Calculated properties

rev-vdW-DF2 gives the band of the Ge-H stretch of GeH bonded to three Ge (one mode per cell) at the reacting site before the step Ge-H* + Hf(NEtMe)4 → Ge-NEtMe* + HfH(NEtMe)3 on Ge(100)-(2×1), with one H on each dimer atom (1.3 nm² cell) a mean bond distance of the stretching bonds of 1.557 Å. PBE0-D3(BJ)//ωB97X-D3(BJ) predicts that the gas-phase insertion ScCl3 + SiHCl → Sc(SiHCl2)Cl2 (remark: the same calculation in ωB97M-V missed its lab check on transition metals' reaction enthalpies; a species has a lower isomer; the bond is only partly broken in the product) has an enthalpy of reaction at 298 K of -143.4 kJ/mol. transition-state theory with Eckart tunneling on ωB97M-V//ωB97X-D3(BJ) gives the reaction of RhF6 with CH3CH2OH to form Rh(CH3CH2O)F5 and HF in the gas phase (remark: this method missed its lab check on rates; in ωB97M-V at 300 °C it's limited by collisions, so only an upper bound; needs a change of spin, so may be far slower; overstated, as the saddle lies below the reactants) a log10 of the reaction probability per collision at 100 °C, quartet path, high-pressure limit of 0.0, a log10 of the reaction probability per collision at 200 °C, quartet path, high-pressure limit of 0.0, a log10 of the reaction probability per collision at 300 °C, quartet path, high-pressure limit of 0.0 and a log10 of the reaction probability per collision at 400 °C, quartet path, high-pressure limit of 0.0. r²SCAN gives substitutional C on an O site with added H near the amorphous Al2O3/amorphous InGa3Zn2O8 interface (1.0 Å deep in a-InGa3Zn2O8, measured from interface 1) (remark: one site in one model; one charge is only metastable; the glass itself may hold the carrier; the passivant doesn't stay bonded at the defect; a nearby site is lower; a lower state of another sort isn't counted; includes a wider rearrangement of the stack; an unsure charge correction; the same calculation in HSE06 missed its lab check) a +4/+3 trap level above the valence band edge of amorphous InGa3Zn2O8 of 1.89 eV. LDA on r2SCAN+rVV10 geometries gives a free-standing 6-cation-layer (01-11) slab of hexagonal P-3m1 La2O3 ((2×1) cell, 3 × (O replaced by 2 F) on each face per 55 Å² cell, indexed on a 3.9 × 3.9 × 6.1 Å cell) (remark: not checked against measurements) a surface energy (mean of both faces, relative to the crystal and free HF and H2O at 0 K) of -1.60 J/m2, an energy relative to the bulk hexagonal (P-3m1) phase and free HF and H2O at 0 K of -455.2 meV per cation, a formation energy of the F-substituted slab from the clean slab and HF with loss of H2O, per O replaced by 2 F (negative if favourable) of -2.795 eV and a magnitude of the vacuum-level step across the film of 0.00 eV. r2SCAN+rVV10//rev-vdW-DF2 predicts that the reaction C2H5* → C2H4* + H* on Al-terminated D023-ZrAl3(110) (remark: not checked against measurements) has a reaction energy with each species adsorbed separately of 0.12 eV. B3LYP-D4/C-PCM gives the aqueous cleavage of the Mo-O bond of MoO2(OH)-OMoO2OH (a cluster model of MoO3) by acid hydrolysis with H3O⁺ (3 further explicit waters, etchant at 1 mol/L, hydrolysis) (remark: this method missed its lab check; the metal has fewer neighbors than in many solids, so may react far more easily than its film; the metal may hold too few waters; ωB97M-V's barriers on metals are below measured ones; forms with a further bridge, which can be much lower, were left out) a free energy difference at 25 °C between the two points that fix the ωB97M-V barrier (upper minus lower) of 66.5 kJ/mol. r2SCAN with a full core hole gives an O atom (neighbours Zn at 1.95 Å (which has 4 O), In at 2.09 Å (6 O), In at 2.11 Å (6 O)) in amorphous In-Zn oxide (In:Zn = 2:1) (defect-free, quenched sample 2, 1 eV broadening, energy scale calibrated to ZnO's measured peak) (remark: such values missed their lab check; a learned potential made the glass) an O K-edge XANES peak energy (peak 5 of 5) of 545.4 eV. DD-r2SCAN gives the Si-Fe pair (Si_Ga–Fe_Ga) in monoclinic Ga2O3 (most stable configuration of each charge state) (remark: the supercell may bias an open shell's anisotropy; not checked against measurements) a formation energy shift per percent of tensile biaxial (001) strain, q = +1, at EF = EV of 35 meV/% and a formation energy strain slope, uniaxial tension ∥ [100], q = +1, EF − E_VBM = 0 of -3 meV/%. r2SCAN+rVV10 gives a surface Si atom (bonded to 3 Si, and to Si of the adsorbate; 0.4 Å below the adsorbate-free surface's top heavy atom) beside reacted SiH2(NEt2)2 (split into C4H12NSi (on Si) and C4H10N (on Si)) on clean (100) surface of silicon with p(2×2) ordering of buckled dimers (adsorbate coverage of 0.42 per nm²) (remark: other products may be lower) a min. Si-Si bond distance of 2.35 Å, a longest Si–Si bond length of 2.39 Å and a bond length from surface Si to adsorbate Si of 2.32 Å. PBEsol at r2SCAN's lattice gives the O-Si pair (O_i–Si_Hf) in ferroelectric orthorhombic HfO2 (charge state +1, C1 symmetry) an O–O bond length at the defect of 1.348 Å and an interatomic distance d_Si–O from the defect Si, averaged over 3 adjacent O atoms of 1.775 Å. optB88-vdW//rev-vdW-DF2 predicts that SiH(CH3)3 adsorbed on Mo(110) precovered with 5.3 I per nm² (1.12 nm² cell) (remark: the same calculation in rev-vdW-DF2 missed its lab check on clean surfaces; an adsorbed state may be short-lived; it may split as it lands) has a ΔΔE_ads vs. clean surface (positive = weaker binding) of 0.04 eV. LAK on r2SCAN geometries gives a Zn atom (bonded to 5 O; 3.99 Å from the defect) at an O vacancy holding two H (charge +2; as one H on metal and a hydroxyl; the missing O was bonded to 1 In and 2 Ga; nearest metals Ga at 1.9 Å, Ga at 2.2 Å, In at 2.8 Å, In at 3.4 Å and In at 3.5 Å) in amorphous In-Ga-Zn-O (In:Ga:Zn = 3:1:1) (remark: such values missed their lab check; a learned potential made the glass) a zinc-67 quadrupolar coupling C_Q of -19.1 MHz. DD-RSH-CAM gives a substitutional Ba impurity at the Hf site (Ba_Hf) in hafnium zirconium oxide (HfZrO4) (space group #4) (atomically ordered alloy) (remark: this charge state isn't settled) a shortest Ba–O bond length, q = +4 of 2.42 Å, a magnitude of the Ba displacement from its lattice site for defect charge +4 of 0.58 Å, a shortest Ba–O bond length, q = +1 of 2.45 Å, a magnitude of the Ba displacement from its lattice site for defect charge +1 of 0.40 Å, a shortest Ba–O bond length, q = 0 of 2.45 Å and a magnitude of the Ba displacement from its lattice site for defect charge 0 of 0.44 Å. r2SCAN+rVV10 predicts that the etch step (*N)(*O)2Si(NH2) + H2O(g) → (*N)(*O)2Si(OH) + NH3(g) (H2O replacing NH2) on amorphous Si2N2O surface bearing 1.7 NH2 groups, 3.4 OH groups and 3.4 NH groups per square nanometer (Si site with initial bond lengths Si-O 1.63, 1.64 Å and Si-N 1.71, 1.72 Å, breaking the 1.71 Å bond, 1.18 nm² cell) (remark: its edge-sharing tetrahedra may be unusually reactive; one patch of a glass that a learned potential made; one site of one small amorphous model; the surface is metastable, as it has a lower form) has a newly formed Si–O bond distance in the product state of 1.63 Å. LAK on r2SCAN geometries gives an O atom (bonded to 4 Zn; 3.88 Å from the defect) at interstitial H (charge +1; as a hydroxyl; nearest metals Zn at 2.5 Å, Ga at 2.5 Å, Zn at 2.5 Å, Zn at 2.6 Å and Zn at 2.7 Å) in gallium zinc oxide (amorphous, 1 Ga per 5 Zn) (remark: such values missed their lab check; a learned potential made the glass) a ¹⁷O quadrupole coupling constant (C_Q) of -1.51 MHz. r²SCAN gives the Ar interstitial (Ar_i) in c-BP (remark: the spin is unsure; a lower state may be missing) an unpaired electron count at charge +1 of 1, an unpaired electron count at charge 0 of 0.0 and an Ar local moment for q = +1 (PAW sphere) of 0.04 Bohr magnetons. rev-vdW-DF2 gives the reaction Cu(P(CH3)3)(acac)* → Cu(P(CH3)3)* + acac* on Al-terminated θ-CuAl2(001) precovered with 21.9 Cu per nm² (1.83 nm² cell, acac: acetylacetonate) (remark: this method missed its lab check on clean surfaces' barriers; the saddle has no imaginary mode on a rigid slab; the surface itself rearranges; counts from the reactant's rearranged layer; the layer is metastable) an apparent activation energy relative to the gas-phase reactant of -2.44 eV. HSE06 gives the C-Al pair (C_Si–Al_Si) in 4H-SiC (4H polytype, charge 0, spin 1/2, on the quasi-cubic site of Si and the quasi-cubic site of Si, about C1 symmetry, nucleus: C with 1 C at 1.68 Å and 3 Si at 1.93 to 1.94 Å, 2.6 Å from the atom with the most spin) a ¹³C isotropic hyperfine parameter a_iso of 24.1 MHz, a b(¹³C) (where A∥ = a + 2b) of 6.16 MHz, a N↑ − N↓ in the atom's Voronoi cell of 0.055 electrons, a s-orbital spin population in the atom's PAW sphere of 0.004 electrons and a Np↑ − Np↓ in the atom's PAW sphere of 0.033 electrons. r2SCAN+rVV10 predicts that an N atom (in C4H13N2Si; bonded to 2 C and Si) of the adsorbed product of the step O-H* + SiH(NMe2)3 → O-SiH(NMe2)2* + HNMe2 on (111) facet of In2O3 in the bixbyite structure, hydroxylated to 3.4 bridging OH per nm² (adsorbate coverage of 0.56 per nm²) (remark: the product may have lower forms) has a N–C bond length of 1.45 Å, a N–Si bond length of 1.70 Å and a height above the topmost non-hydrogen atom of the adsorbate-free surface of 2.6 Å. transition-state theory on r2SCAN+rVV10 predicts that a rhenium adatom on tungsten (100) (remark: this method missed its lab check on barriers; the slab's magnetism may be an artefact; the prefactor is assumed, and may be tenfold off) has a surface exchange rate per path for the adatom at 25 °C of 7.8e-25 s⁻¹, a surface exchange rate per path for the adatom at 100 °C of 1.8e-17 s⁻¹, a surface exchange rate per path for the adatom at 250 °C of 4.3e-09 s⁻¹ and a surface exchange rate per path for the adatom at 400 °C of 0.00019 s⁻¹. RPBE gives isolated Ir(ads) at step B (triangular microfacet) of Zr(0001) (remark: the same calculation in r2SCAN+rVV10 missed its lab check on metal adatoms; the program warned about an electronic state; the slab's magnetism may be an artefact) an energy change on adsorbing a free atom at the step's foot (negative if bound) of -8.045 eV. r²SCAN gives the Sc-B pair (Sc_Al–B_Al) in wurtzite AlN (space group #186) (charge 0, C1 symmetry, atom: the defect's B, with 4 N as neighbours) a maximum eigenvalue of the atom's 3×3 on-site Hessian block (all other atoms frozen) of 17.9 eV/Å², an on-site force constant along the intermediate principal axis (all other atoms fixed) of 15.2 eV/Å² and a lowest eigenvalue of the single-atom Hessian (all other atoms frozen) of 13.1 eV/Å². TASK on r2SCAN+rVV10 geometries gives FE PbZr0.5Ti0.5O3 (tetragonal, P4mm, (001) orientation) between the Rh-terminated faces of two RhAl(001) electrodes shorted together (17 cation planes thick, ending in PbO, ordered alloy, CsCl-type RhAl strained to fit the film, abrupt single-domain model) (remark: the same calculation in HSE06 missed its lab check; the electrode is strained by up to 5.2%) an electron barrier height for polarization directed away from the interface of 1.69 eV, an electron barrier Φe at the interface with positive bound polarization charge of 1.23 eV, a hole Schottky barrier height with polarization pointing away from the interface of 1.72 eV and a p-type Schottky barrier with polarisation pointing towards the interface of 2.18 eV. harmonic transition-state theory on r2SCAN+rVV10//rev-vdW-DF2 gives the reaction CuI* + Zn* → ZnI* + Cu* on Cu(111) (remark: the same calculation in rev-vdW-DF2 missed its lab check on barriers; an adsorbate has partly split; no saddle, and the path may rise further) a log10(k_rev/s⁻¹) at 300 °C, per site at unit coverages of 12.3. HSE06 predicts that an Al vacancy near the interface of pseudomorphic Al0.25Ga0.75N on GaN(0001) (1.0 Å into the Al0.25Ga0.75N from interface 2, the N face, (000-1), of GaN against Al0.25Ga0.75N, at a site bonded to 4 N) (remark: one site in one model; this method missed its lab check) has a vertical charge transition level above the GaN VBM (charge -1 → -2) of 2.38 eV, a reorganisation energy released in charge state -2 after vertical charge transition from -1 of 0.62 eV, a vertical charge transition level above the GaN VBM (charge -2 → -1) of 1.23 eV, a reorganisation energy released in charge state -1 after vertical charge transition from -2 of 0.53 eV and a ΔQ (-1/-2) of 1.8 amu^½ Å. rev-vdW-DF2 predicts that the CH3C(CH)O adsorbate on the Al/Ru-terminated RuAl(110) facet (remark: this method missed its lab check) has a formation energy relative to CH4(g), H2O(g) and H2(g) of 1.96 eV. optB86b-vdW gives a two-layer PtSSe on ZrS2 heterostructure in the AbC BaC stacking, with S-Pt-Se sequence from the bottom in the top layer (stacking written from the bottom layer up, anion sites capitalized, lattice mismatch fully accommodated by strain) (remark: not checked against measurements) a valence band edge Ev relative to the vacuum above the top surface of -5.556 eV and an E_CBM − E_vac (top side) of -4.953 eV. rev-vdW-DF2 predicts that an ordered monolayer of the carboxylic acid C12H24O3 (R-COOH → RCOO* + H*, R = 11-hydroxyundecyl, H* on a surface anion) on uncoated rutile-phase TiO2(110) (molecules packed at 3.49 per nm², 2 to a cell) (remark: not checked against measurements; sensitive to the slab's thickness) has a SAM formation energy per molecule vs the unfunctionalized surface and gas-phase precursor (negative if exothermic) of -2.55 eV and a SAM formation energy per area vs the unfunctionalized surface and gas-phase precursor (favorable when negative) of -8.9 eV/nm². r2SCAN with half a core hole predicts that an O atom (neighbours Ga at 1.87 Å (which has 4 O), Ga at 1.93 Å (4 O), Ga at 1.94 Å (5 O); 2.69 Å from the defect) at an O vacancy (charge +2; the missing O was bonded to 1 In, 2 Ga and 1 Zn; nearest metals Zn at 2.2 Å, Ga at 2.3 Å, Ga at 2.3 Å, In at 2.5 Å and Ga at 3.3 Å) in amorphous In-Ga-Zn-O (In:Ga:Zn = 2:3:1) (broadening width 1 eV, energies corrected to reproduce the experimental peak in ZnO) (remark: such values missed their lab check; a learned potential made the glass; includes a lasting rearrangement of the glass) has a rising-edge energy at 0.25 Mb in the O K-edge absorption spectrum of 532.71 eV, an O K-edge XAS centroid (528–548 eV) of 539.28 eV, an energy of the 1st of 3 peaks in the oxygen K-edge X-ray absorption spectrum of 535.5 eV, an energy of the 2nd of 3 peaks in the O K-edge XANES of 539.0 eV and a photon energy at the 3rd of 3 O K-edge absorption maxima of 545.8 eV. HISS gives interstitial H near the interface of nitrided SiO2 on Si0.75Ge0.25(110) strained to Si (depth of 0.5 Å in amorphous SiO2 from interface 1, 1 N neighbor(s) in charge state +1, 1 Si neighbor(s) in charge state -1) (remark: one site in one model; a metastable level in HSE06; the H stays a proton, with its electrons on the stack's own atoms; the same calculation in HSE06 missed its lab check) an energy of the 0/-1 transition level relative to the valence-band edge of Si0.75Ge0.25 of 0.92 eV. HSE06 predicts that the Pd interstitial (Pd_i) in c-BN (remark: a lower state may be missing; less sure for a partly filled d or f shell; the host's gap may be too narrow; this method missed its lab check) has an E(+2/+3) - E_VBM of 0.50 eV and an E_CBM - E(+2/+3) of 5.29 eV.